Calculated properties

Formula; Space group; System; Method; Remark; Result
orthorhombic AgMgVO4; Pnma; vacancy on the vanadium sublattice; r2SCAN with HSE06 band edges; further charges may be stable; emission linewidth at 300 K for electron capture by the -1 charge state 0.41 eV
BiMgVO5; P21/c; (10-1) surface, ending in half a plane of O over half a plane of O, O, BiMg, O, V, 2 O, V, O, BiMg, O, 2 O, 2 O and O, from the bulk band edges; HSE06; -; EA 3.25 eV
CuGaTeSe; Cc; N on Se's site, in the growth that favours it most; r2SCAN+rVV10 with HSE06 band edges; -; "formation energy (charge 0, Fermi level at VBM) 2.34 eV; formation energy (charge -1, Fermi level at VBM) 2.38 eV"
triclinic Sr2La2MgRuO8; P-1; (001)-oriented surface, terminated by half a layer of O, with 2 Sr beneath; r²SCAN; -; change in distance of the outermost O atoms from the slab midplane on relaxation -0.05 angstrom
antiperovskite Ti3InC; Pm-3m; (100) surface, ending in Ti2C over TiIn and, on the other side, ending in TiIn over Ti2C; r²SCAN; -; "mean E_surf 1.98 J m⁻²; average of the principal surface stresses (mean of both faces, tension positive) 2.3 N/m"
YxMg1−xB2 (x = 0.25); P6/mmm; randomly substituted solid solution; r²SCAN; -; volume per atom 10.3 Å^3/atom
CaZrSi2O7; C2; (001) surface, ending in half a plane of O over Si, from the bulk band edges; HSE06; -; EA 4.74 eV
monoclinic SrBi2O4; C2/m; (60-1)-oriented surface, Bi-terminated, with O (out of 4 O), half a layer of O, Bi, Sr, Bi, half a layer of O, 3 O (out of 4 O), Bi and Sr beneath; r2SCAN+rVV10; -; change in distance of the outermost Bi atoms from the slab midplane on relaxation 0.11 angstrom
orthorhombic YNiGa; Pnma; (101)-oriented surface, Y-terminated, with YNi beneath; r²SCAN; -; change in distance of the outermost Y atoms from the slab midplane on relaxation -0.13 angstrom
Ga2O3; -; diffusion of Ga-site In via Ga vacancies, β-phase, charge state -3; RPA+ on r2SCAN's orbitals; "The r2SCAN search in the smaller supercell gave a path whose top lies 0.4 eV above this path's highest saddle in that same cell; this method missed its lab check"; [0 1 0] migration barrier 1.85 eV
orthorhombic La4Bi2S9; Pnma; La interstitial, under the most favorable growth conditions for the defect; r2SCAN+rVV10 with HSE06 band edges; further charges may be stable; energy of defect formation with the Fermi level at the gap centre 2.69 eV
HfSiO4; I41/amd; Si on Hf's site next to Si on Hf's site; PBE0; -; "pairing energy ((Si_{Hf}–Si_{Hf})^{2+} from Si_{Hf}^{+} + Si_{Hf}^{+}, > 0 is attractive) 1.65 eV; pairing energy ((Si_{Hf}–Si_{Hf})^{+} from Si_{Hf}^{0} + Si_{Hf}^{+}, > 0 is attractive) 1.39 eV; pairing energy ((Si_{Hf}–Si_{Hf})^{0} from Si_{Hf}^{0} + Si_{Hf}^{0}, > 0 is attractive) 0.99 eV; pairing energy ((Si_{Hf}–Si_{Hf})^{2-} from Si_{Hf}^{-} + Si_{Hf}^{-}, > 0 is attractive) 3.28 eV"